harmonic transition-state theory on RPBE//rev-vdW-DF2 gives the reaction Pt(CH3)3(Cp)* + H* → Pt(CH3)2(Cp)* + CH4* on Si-terminated PtSi(011) (axes b < a < c) precovered with 2.5 H per nm² (1.58 nm² cell) (remark: may be too fast, as any rise to the separated fragments isn't counted) a log10 k_fwd (s⁻¹ per site, unit coverages) at 200 °C of 1.6, a log10 k_fwd (s⁻¹ per site, unit coverages) at 300 °C of 3.4 and a log10 k_fwd (s⁻¹ per site, unit coverages) at 400 °C of 4.8. r²SCAN molecular dynamics predicts that one impact of a neutral 25 eV N atom on monolayer of MoS2 (incident along the normal, on a line that passes 1.44 Å from S at the top and 1.89 Å from S at the top, slab at 0 K) (remark: not checked against measurements; one trajectory, not a mean) has a number of unhealed bond breaks in the slab of 0.00. HSE06 at r²SCAN's lattice predicts that O-site N next to O-site N (N_{O}–N_{O}) in theta-Al2O3 [C2/m] (charge +2, at a 3-fold site of O, Ci symmetry, local vibrational mode: the only one, mainly a stretch of N-N) (remark: its lab check passed, but had no case like this) has a mode frequency (harmonic) of 1601 cm⁻¹. r²SCAN predicts that In-site Ge next to In-site Zn (Ge_{In}–Zn_{In}) in cubic In2O3 (net charge 0, on 6-fold In (In–O distance 2.18 Å) and 6-fold In (In–O distances 2.13 to 2.23 Å) sites) (remark: such values missed their lab check) has an initial-state O 1s core-level binding energy shift relative to the pristine crystal for an atom 1.3 Å from the defect center of -0.09 eV, an initial-state O 1s core-level binding energy shift relative to the pristine crystal for an atom 1.4 Å from the defect center of -0.22 eV, an initial-state O 1s core-level binding energy shift relative to the pristine crystal for an atom 2.5 Å from the defect center of 0.19 eV, an oxygen 1s initial-state chemical shift in binding energy, referenced to the perfect lattice and averaged over the 2 atoms in the lower-valued of 2 distinct sets lying 2.7 Å from the centre of the defect of -0.15 eV, an O 1s BE shift vs. defect-free bulk in the initial-state approximation (single atom 2.7 Å from the defect centre, higher-valued of 2 environments at this distance) of 0.19 eV and an initial-state O 1s core-level binding energy shift relative to the pristine crystal for an atom 3.0 Å from the defect center of -0.17 eV. HSE06 gives interstitial O near the interface of SiO2 on Si0.75Ge0.25(001) strained to Si (1.8 Å into the Si0.75Ge0.25 from interface 1, bonded to 2 Si at charge 0, bonded to 2 Si at charge -2) (remark: one site in one model; one charge is only metastable; its rebonding leaves an atom further out short of a bond; the defect moves or rebonds away from this site; its depth differs with its charge; this method missed its lab check) a thermodynamic charge transition level ε(0/-1) referenced to the Si0.75Ge0.25 valence band maximum of 3.79 eV, a trap depth below the Si0.75Ge0.25 conduction band edge, 0/-1 transition of -2.87 eV, a thermodynamic charge-state transition energy (0/-1) measured from the valence band top of amorphous SiO2 of 7.57 eV and a trap depth below the conduction band of amorphous SiO2, 0/-1 transition of -0.10 eV. GGA-PBEsol predicts that Sn solute at the coincidence interface between Ru(0001) and Ti(0001) (solute coverage 1 atom per 1.01 nm², 16:13 coincidence cell, 13.9° rotation, Ti strained 2.2% and 2.2%) (remark: the same calculation in r2SCAN missed its lab check; an idealized interface, with no sites tried inside the Ti; the conductor would break within itself first) has a change in Griffith work of interfacial separation per solute atom (Rice-Wang, negative if embrittling), solute on the titanium fracture surface of -0.93 eV. HSE06 on r²SCAN geometries gives the recoil ejection of Cl from the surface of chlorinated m-HfO2(-111) with 2.3 on-top Cl and 6.9 bridge-site Cl per nm² (velocity given to the outermost Cl atom at 50° from the outward normal, random unshadowed azimuth, 1 Cl-Hf bond to the surface, 1.31 nm² cell, T = 0 K) (remark: not checked against measurements) a neutral Cl removal energy at frozen geometry of 5.23 eV. r²SCAN+rVV10 predicts that one Ne atom in GeSe2 with an amorphous structure (remark: not checked against measurements; a learned potential made the glass) has a median over 5 cells of the minimum solution energy (relative to the free gas, negative if bound) of -0.13 eV and an incorporation energy with zero-point correction at the most stable site (from the free gas, negative if exothermic, median over 5 cells) of -0.12 eV.